compound  case  method  remark  result
clean Cu(111)  reaction Ru(EtCp)2 → C14H17Ru* + H* (by C-H scission; Ru(EtCp)2 = bis(ethylcyclopentadienyl)ruthenium) at a full inhibitor layer of 2,2,6,6-tetramethyl-3,5-heptanedione (enol) (bound by Hthd → C11H19O2* + ½ H2; 1.3 per nm²), less one molecule per cell,, 1.48 nm² surface unit cell  r²SCAN+rVV10  an unconfirmed saddle; the inhibitors move aside, over an unknown barrier  reacting C-H distance at the transition state 1.68 Å; reacting H-Cu distance at the transition state 1.66 Å; reacting C-Cu distance at the transition state 2.06 Å
clean W(110)  reaction Hf(OtBu)4 → C16H35HfO4* + H* (by C-H scission; Hf(OtBu)4 = tetrakis(tert-butoxo)hafnium) at a full inhibitor layer of ethanol (bound by EtOH → C2H5O* + ½ H2; 6.7 per nm²), 1.48 nm² surface unit cell  r²SCAN+rVV10  an unconfirmed saddle  reacting C-H distance at the transition state 1.89 Å; reacting H-W distance at the transition state 2.02 Å; reacting C-W distance at the transition state 3.34 Å
clean Ru(0001)  reaction Hf(NMe2)4 → C8H23HfN4* + H* (by C-H scission; Hf(NMe2)4 = tetrakis(dimethylamido)hafnium) at a full inhibitor layer of thiophene (bound by thiophene → C4H4S*; 2.5 per nm²), 1.57 nm² surface unit cell  r²SCAN+rVV10  -  reacting C-H distance at the transition state 1.79 Å; reacting H-Ru distance at the transition state 1.72 Å; reacting C-Ru distance at the transition state 3.10 Å
clean Mo(110)  reaction Mo(PhEt)2 → C16H19Mo* + H* (by C-H scission; Mo(PhEt)2 = bis(ethylbenzene)molybdenum) at a full inhibitor layer of 3-hexyne (bound by hexyne → C6H9* + ½ H2; 3.3 per nm²), 1.54 nm² surface unit cell  r²SCAN+rVV10  -  reacting C-H distance at the transition state 1.46 Å; reacting H-Mo distance at the transition state 2.29 Å; reacting C-Mo distance at the transition state 2.44 Å